Calculated properties

PBE0-D3(BJ)//ωB97M-V predicts that the gas-phase reaction Ga(OtBu)3 + HF → GaF(OtBu)2 + tBuOH (remark: not checked against measurements; the saddle lies below the separated products; the reactants first form a complex; the barrier from the reactants' complex may be much higher) has an activation enthalpy at 298 K (one step, from separated reactants) of -50.5 kJ/mol.

r²SCAN predicts that Cl substituting for Co at the coincidence interface of Si-terminated CoSi2(111) with Si-terminated 3C-SiC(111) (one solute atom per 1.10 nm², matched at 9:13 surface cells, rotated by 13.9°, SiC strained by 1.5% and 1.5%) (remark: not checked against measurements; an idealized interface, with no sites tried inside the SiC; a lower, rearranged form isn't counted) has a free-surface segregation energy from a substitutional site in bulk CoSi2 (negative if bound) (solute on the CoSi2 fracture surface) of -4.05 eV.

LAK + Boltzmann transport with a constant mean free path gives orthorhombic SrPdTl2 (Cmcm) (r2SCAN structure, axes a < c < b) (remark: the same calculation in r2SCAN missed its lab check) an apparent carrier density from the size of the mean Hall coefficient at 295 K of 4.10 ×10²² cm⁻³ and a Hall mobility at 295 K per nm of mean free path of 0.962 cm²/(V s).

transition-state theory on HSE06-D3(BJ)//r2SCAN+rVV10 gives HfCl4 adsorbed on a full inhibitor layer of bis(dimethylamino)dimethylsilane (bound by SiMe2(NMe2)2 + H* → SiC4H12N* + C2H7N; 2.3 per nm²) on hydroxylated monoclinic ZrO2 (-111) surface with a bridging OH density of 4.5 nm⁻² (1.33 nm² cell, gas at 10 Pa) (remark: not checked against measurements; the reference layer relaxed to a lower form; with estimated vibrations) a log10 of the equilibrium fractional coverage by the intact molecule, ignoring reactions (250 °C) of -8.8.

r2SCAN-D4//ωB97X-D3(BJ) gives the gas-phase dissociative ionization e⁻ + AlMe3(thf) → AlMe3⁺ + THF + 2 e⁻ (thf: tetrahydrofuran) (remark: not checked against measurements) a thermochemical threshold energy at 0 K of 9.63 eV.

HSE06+rVV10 on r2SCAN+rVV10 geometries gives isolated Ti atom on substrate-free single-layer h-BN with a 21.8° misorientation tilt boundary of pentagons and heptagons having homonuclear N-N bonds (remark: not checked against measurements; a lower path may be missing; the highest hop lies on one face, not in the crossing) a barrier to pass through the sheet from its deepest site of 2.81 eV.

LAK on r2SCAN geometries gives an O atom (bonded to 2 Ga and 1 Zn; 3.56 Å from the defect) at interstitial H (charge -1; as H on metal; nearest metals Ga at 1.7 Å, Zn at 1.8 Å, Ga at 2.9 Å, Zn at 2.9 Å and Ga at 3.2 Å) in a-InGaZnO4 (remark: such values missed their lab check; a learned potential made the glass; usually not the lowest form at this charge) a quadrupole coupling C_Q of ¹⁷O of 4.14 MHz.

rev-vdW-DF2 with spin-orbit coupling predicts that a 4-layer stack of H-MoTe2 in AbA CaC AcA CaC stacking (sites lettered from the bottom, anions in capitals) (remark: not checked against measurements) has a valence band maximum relative to the vacuum above (at K) of -4.897 eV, a share of the valence band maximum on layer 1 from the bottom of 98 %, a share of the valence band maximum on layer 2 from the bottom of 2 %, a share of the valence band maximum on layer 3 from the bottom of 0.00 %, a share of the valence band maximum on layer 4 from the bottom of 0.00 % and a conduction band minimum relative to the vacuum above (at 0.60 of the way from Γ to K) of -4.149 eV.